First-principles data

Q: What does HSE06 on r2SCAN geometries give for an O atom (neighbours Zn at 2.03 Å (which has 4 O), In at 2.05 Å (4 O), In at 2.10 Å (5 O); 2.81 Å from the defect) at an O vacancy holding one H (charge +1; as H on metal; the missing O was bonded to 3 In and 1 Ga; nearest metals Ga at 1.9 Å, In at 2.3 Å, In at 2.4 Å, In at 2.5 Å and In at 3.0 Å) in amorphous InGaZnO4 of low density (5.53 g/cm³) (remark: such values missed their lab check; a learned potential made the glass)?
A: The ¹⁷O quadrupole coupling constant (C_Q) is 6.76 MHz and the η (EFG) is 0.38.